Simulation summary

| Formula | Symmetry | Case | Functional | Remark | Result |
|---|---|---|---|---|---|
| gas-phase reaction SiH3 → SiH2 + H | - | - | a collision-limit estimate on ωB97M(2)//PBE0-D3(BJ) | not checked against measurements | maximum possible log10 k∞ at 200 °C, k∞ in s⁻¹ -15.5; maximum possible log10 k∞ at 300 °C, k∞ in s⁻¹ -9.9; maximum possible log10 k∞ at 400 °C, k∞ in s⁻¹ -6.1 |
| 4H-silicon carbide | #186 | complex formed by hydrogen in an interstitial position and oxygen substituting for carbon, 4H polytype, charge 0, spin 1/2, on the quasi-cubic site of C, about C1 symmetry, nucleus: Si with 4 C at 1.88 to 1.89 Å, 2.96 Å from the atom with the most spin | PBEsol on HSE06 geometries | this charge is never the stable one | local spin population from Voronoi analysis 0.032 electrons |
| non-crystalline In-Ga oxide of metal composition In:Ga = 1:1 | - | Ga atom (bonded to 4 O; 4.00 Å from the defect) at an O vacancy holding two H (charge 0; as two H on metals; the missing O was bonded to 2 In and 1 Ga; nearest metals Ga at 1.9 Å, In at 2.1 Å, In at 2.2 Å, Ga at 3.6 Å and In at 3.7 Å) | LAK on r²SCAN geometries | such values missed their lab check; a learned potential made the glass | nuclear quadrupole coupling constant C_Q of ⁷¹Ga -10.0 MHz |
| gaseous NiOBr | - | name: bromooxonickel | PBE0-D3(BJ)//ωB97X-D3(BJ) | not checked against measurements | vertical ionization potential 10.50 eV; AIE (cation rearranges) 9.89 eV; vertical electron affinity EA_v 3.23 eV; adiabatic electron affinity (EA_a) 3.21 eV; vertical detachment energy of the anion 3.30 eV |
| bare monoclinic ZrO2(-111) | - | surface Zr atom (bonded to H and 6 O; 1.3 Å below the adsorbate-free surface's top heavy atom) beside reacted SiHMe3 (split into C3H9Si (on O) and H (on Zr)), coverage 0.75 per nm² | r²SCAN+rVV10 | other products may be lower | Zr-H bond distance 1.99 Å; minimum Zr–O bond length 2.06 Å; max. Zr-O bond distance 2.24 Å |
| a-Ga2O3 | - | O atom (bonded to 4 Ga; 3.90 Å from the defect) at interstitial H (charge +1; as a hydroxyl; nearest metals Ga at 2.5 Å, Ga at 2.6 Å, Ga at 2.9 Å, Ga at 3.0 Å and Ga at 3.3 Å) | r2SCAN meta-GGA | such values missed their lab check; a learned potential made the glass | ¹⁷O quadrupolar coupling constant C_Q 3.13 MHz; electric field gradient asymmetry parameter 0.76 |
| Sb-doped 3C-SiC (F-43m) with 6.25% of the C sites substituted (3.0×10²¹ cm⁻³) | - | regularly spaced neutral dopants, constrained to the pristine r2SCAN cell, no SO coupling | LAK on r²SCAN geometries | not checked against measurements | free-electron count per dopant 1 |
| reaction Rh(Cp)* → Rh* + (Cp)* on Rh(111) precovered with 7.9 CO per nm² | - | slab cell with a surface area of 1.01 nm² | optB88-vdW//rev-vdW-DF2 | the same calculation in rev-vdW-DF2 missed its lab check on clean surfaces' barriers; a lower path may have been missed; DFT didn't follow the whole path | energy barrier for the surface reaction from the adsorbed initial state 1.88 eV; reverse barrier height, E_b,rev, from products at infinite separation on the surface 1.13 eV |